- Si in siliceous ferrierite with 4 Ge atoms: r2SCAN-D4 BE of CH3CN 72.0 kJ mol⁻¹, mass per unit volume 2.15 g cm⁻³, pore limiting diameter 3.7 angstrom